compound	space group	theory	remark	K/μ	longitudinal acoustic velocity [km s⁻¹]	transverse sound velocity [km s⁻¹]	average elastic wave velocity vm [km s⁻¹]	Debye temperature [K]	theoretical minimum κL [W m⁻¹ K⁻¹]
orthorhombic Ca3SnSe4	Cmmm, #65	r²SCAN+rVV10	-	1.62	4.75	2.76	3.07	307	0.65
tetragonal La2IrPd3Ga4	P-4m2, #115	DFT (r2SCAN)	metallic, and in good metals electrons carry most of the heat	4.15	4.07	1.74	1.96	218	0.58
tetragonal BaCa5Mg4	P4/mmm, #123	DFT (r2SCAN)	metallic, and in good metals electrons carry most of the heat	1.57	4.38	2.57	2.85	258	0.49
monoclinic Sr2Cu(AsO4)2	C2/m, #12	DFT (r2SCAN)	-	3.12	4.59	2.18	2.45	293	0.80
hexagonal Fe3GaSn2	P6/mmm, #191	DFT (r2SCAN)	metallic, and in good metals electrons carry most of the heat	1.70	4.98	2.86	3.17	366	0.89
SrZnO2	Pnma	DFT (r2SCAN)	-	1.90	5.62	3.13	3.48	433	1.2
monoclinic Sr2SiSe4	P2_1/m, #11	r²SCAN+rVV10	-	2.15	3.61	1.93	2.16	213	0.46
monoclinic Zn4MnS5	Cm, #8	DFT (r2SCAN)	-	2.41	5.41	2.79	3.13	343	0.83